Computed values

At the DFT (PBEsol) level, MgAgSe$_{2}$O$_{6}$ (space group #12) (+2.4% [100] uniaxial strain) (remark: without LO-TO splitting) shows a top optical phonon of 897 cm-1.

According to WC, CdY2Ag (space group P4/mmm) (remark: without LO-TO splitting) has a top optical phonon of 150 cm-1.

At the DFT (PBEsol) level, VOs (space group #221) (remark: without LO-TO splitting) shows a top optical phonon of 117 cm-1.

At the MACE-MPA-0 (machine-learned potential) level, Cd$_{7}$Se$_{4}$Te$_{3}$ (space group #160) (remark: without LO-TO splitting) shows a top optical phonon of 139 cm-1.